| Formula | Symmetry | Case | Method | Remark | Result |
|---|---|---|---|---|---|
| Sn5S7Se3 | Cm, #8 | - | vdW-DF-cx | - | hole mass (harmonic mean over directions) 0.543 m_e |
| molybdic anhydride-II | - | - | r2SCAN+rVV10 | doubtful | hole mass (harmonic mean over directions) 1.710 m_e |
| Ge3Si5 | Cm, #8 | - | DFT (PBEsol) | - | hole mass (harmonic mean over directions) 0.166 m_e |
| MoSSe | Cm, #8 | free-standing 2D crystal, 1 layer | rev-vdW-DF2 | - | hole mass (harmonic mean over directions) 0.636 m_e |
| InGaSe2 | R3m, #160 | free-standing 2D crystal, 4 layers | PBE+D3(BJ) | - | hole mass (harmonic mean over directions) 1.327 m_e |
| beta-divanadium pentoxide | - | - | PBE+D3(BJ) | - | hole mass (harmonic mean over directions) 2.691 m_e |
| Ti2N2S | Cmc21, #36 | - | r2SCAN meta-GGA | doubtful | hole mass (harmonic mean over directions) 1.425 m_e |
| γ-gallium monoselenide | R3m, #160 | free-standing 2D crystal, 2 layers | DFT-LDA | - | hole mass (harmonic mean over directions) 2.302 m_e |
| TiSiO4 | F-43m | - | PBEsol+U | doubtful | hole mass (harmonic mean over directions) 1.636 m_e |
| Al2Ga2SbAs3 | Cmm2, #35 | - | DFT (PBEsol) | - | hole mass (harmonic mean over directions) 0.113 m_e; shear modulus (Hill average) 37.57 GPa; Young's modulus (Hill average) 94.61 GPa; highest zone-centre vibration of the computed cell 356.9 cm⁻¹; energy of mixing from Al4SbAs3 and Ga4SbAs3 in the P-43m structure 3.990 meV/atom; Poisson's ratio (Hill average) 0.259 |
| indium(II) sulfide (InS) | C2/m, #12 | free-standing 2D crystal, 2 layers | PBE+D3(BJ) | - | hole mass (harmonic mean over directions) 1.275 m_e |
| Zn8SeS3Te4 | I-4m2 | - | PBE+D4 | - | hole mass (harmonic mean over directions) 0.223 m_e; energy of mixing from Zn2SeTe and Zn2STe in the P-4m2 structure 2.396 meV/atom |
| AlInGa6P2As6 | Cm, #8 | - | PBE+D3 | - | hole mass (harmonic mean over directions) 0.087 m_e; energy of mixing from InGa3PAs3 and AlGa3PAs3 in the Pm structure 1.371 meV/atom |
| K4Ag2SbAs | Amm2, #38 | - | DFT (PBE) | - | hole mass (harmonic mean over directions) 1.470 m_e; shear modulus (Hill average) 9.10 GPa; Young's modulus (Hill average) 23.44 GPa; highest zone-centre vibration of the computed cell 201.9 cm⁻¹; energy of mixing from K2AgAs and K2AgSb in the Cmcm structure 2.681 meV/atom; Poisson's ratio (Hill average) 0.288 |
| MoW3S8 | R3m, #160 | - | r2SCAN+D3(BJ) | - | hole mass (harmonic mean over directions) 0.666 m_e |
| beta-gallium monosulfide | P63/mmc, #194 | - | DFT-LDA | - | hole mass (harmonic mean over directions) 0.345 m_e |
| BaSrZrTiO6 | Pmm2, #25 | - | DFT (PBEsol) | doubtful | hole mass (harmonic mean over directions) 1.306 m_e |
| V3NbO10 | Amm2, #38 | - | WC | doubtful | hole mass (harmonic mean over directions) 1.799 m_e |
| CsRbBa2I6 | Pmn21, #31 | - | DFT (PBEsol) | - | hole mass (harmonic mean over directions) 0.977 m_e; energy of mixing from CsBaI3 and RbBaI3 in the Pnma structure 0.457 meV/atom |
| CdGeBrCl5 | - | free-standing 2D crystal | DFT (PBEsol) | doubtful | hole mass (harmonic mean over directions) 2.992 m_e |
| Ca4HfZr3S12 | Pm | - | r2SCAN meta-GGA | - | hole mass (harmonic mean over directions) 0.677 m_e |
| zinc orthosilicate (Zn2SiO4) | Pbam, #55 | - | r2SCAN meta-GGA | - | hole mass (harmonic mean over directions) 1.165 m_e |
| half-Heusler ScPdSb | - | - | DFT (PBEsol) | doubtful: the gap is so narrow that the bands may be inverted | hole mass (harmonic mean over directions) 0.305 m_e |
| Hf2SnSiO8 | Pmm2, #25 | - | RPBE | doubtful | hole mass (harmonic mean over directions) 2.598 m_e |
| indium tribromide (InBr3) | C2/m, #12 | free-standing 2D crystal, 1 layer | LAK | doubtful | hole mass (harmonic mean over directions) 0.963 m_e |
| SrCaSn2O6 | Fm-3m, #225 | - | WC | doubtful | hole mass (harmonic mean over directions) 1.021 m_e |
| PtSTe | - | sheet | DFT (PBEsol) | - | hole mass (harmonic mean over directions) 0.987 m_e |
| lithium bismuthate (LiBiO3) | R-3, #148 | - | vdW-DF-cx | - | hole mass (harmonic mean over directions) 3.266 m_e |
| ScBi2SbTe6 | Cm, #8 | - | PBE+D3(BJ) | doubtful: differences from other cells or methods may come from unequal k-meshes, smearings or other settings | hole mass (harmonic mean over directions) 0.687 m_e |
| B1 rubidium chloride | - | - | DFT (PBEsol) | doubtful | hole mass (harmonic mean over directions) 1.638 m_e |
| Sc2BiSbSe4Te2 | Cm, #8 | - | DFT-LDA | - | hole mass (harmonic mean over directions) 0.212 m_e |
| rhombohedral antimony(III) iodide | - | free-standing 2D crystal, 3 layers | PBE+D3(BJ) | - | hole mass (harmonic mean over directions) 5.095 m_e |